Simulation summary

formula; space group; theory; electron DOS mass mde [m_0]; effective density of states in the conduction band at room temperature [per cm³]; energy distance to the next-lowest conduction band with the same spin orientation [eV]; valence-band hole effective mass [m_0]; m*_DOS,h [m_0]; VB effective density of states at room temperature [per cm³]
Y2MgMnO6; C2/m, monoclinic; r²SCAN+U; 4.4; 2.3e+20; 0.19; 1.9; 3.2; 1.4e+20